First-principles data

## MoNOF7 (R3m)
HSE06 results
calculated smallest direct gap: 4.38 eV

## Y3GeS2(103) surface (Immm)
r2SCAN results
surface energy γ: 0.7 J m⁻²

## PtCu6Au (Fm-3m), spin-orbit: if heavy
the Boltzmann equation for a metal (on r2SCAN's electron-phonon coupling, with PBEsol's spin-orbit correction) results
r2SCAN electron-phonon resistivity at 300 K, SOC-corrected where applicable: 3.11 μΩ cm
lowest principal value of ρe-ph at 300 K from r2SCAN with any correction for spin-orbit interaction: 3.11 μΩ cm
ρ_max/ρ_min over directions (r2SCAN, SOC-corrected where applicable): 1.00
electronic mean free path ℓ at T = 300 K from r²SCAN, with any spin–orbit coupling correction included: 42.1 nm
electron mean free time in the Drude model at 300 K: 43.1 fs
r2SCAN square-wire resistivity ρ (w = 8 nm, T = 300 K, any SOC correction included): 18.0 μΩ cm

## Zr3C2Bi (P6_3/mmc), spin-orbit: if heavy
the Boltzmann equation for a metal (r2SCAN, scaled by Ziman's formula, with PBEsol's spin-orbit correction) results
electrical resistivity due to phonon scattering at 77 K in the Ziman approximation, using r2SCAN with any correction for spin-orbit interaction: 3.89 μΩ cm

## ThOs2 (P63/mmc)
r2SCAN results
G-modulus: 32 GPa
elastic modulus: 90 GPa

## Dy3NiAl3Ge2(11-21) surface (P-62m), no spin
r2SCAN results
surface energy γ: 1.3 J m⁻²

## Lu2MoO6(110) surface (C2/c)
r2SCAN+U results
ionisation energy: 7.9 eV

## ErGa3 (Pm-3m)
r2SCAN results
bulk modulus B: 77 GPa

## ZnAl4P4S (P3m1), temperature: 300, grain: 20
Boltzmann equation in r2SCAN results
κl,avg (300 K, phonon BTE, r2SCAN): 27.25 W/mK
lattice thermal conductivity along the least conductive direction at 300 K (BTE, r2SCAN): 15.44 W/mK
r2SCAN Boltzmann-transport lattice thermal conductivity anisotropy (highest/lowest direction) at 300 K: 2.15
mean relative phonon linewidth at 300 K (BTE, r2SCAN): 0.69 %
coherence fraction κC/(κP + κC) at 300 K from r2SCAN BTE calculations: 0.85 %
direction-averaged κL (r2SCAN, 300 K, 20 nm grains): 6.3 W/mK

## LiSc(OCN)2(OH)2 (Cm)
HSE06 results
calculated band gap: 5.5 eV

## GdAuO3(010) surface (Pbcm)
r2SCAN results
surface energy γ: 1.0 J m⁻²

## Cs2CdSiO4 (C2221)
r2SCAN+rVV10 results
E_form: -2.2 eV per atom

## Ag3Au3In (Ama2)
r2SCAN results
cell volume per atom: 18 Å³ per atom

## Cs4SnO4 (P-43n)
r2SCAN results
net magnetization: 0.0 μ_B/atom

## MgHfN2 (P3m1)
r2SCAN results
calculated smallest direct gap: 3.69 eV

## famatinite Cu3SbS4 (I-42m)
r2SCAN results
remark: only rough, in a semimetal
second-highest principal plasma energy divided by the highest: 1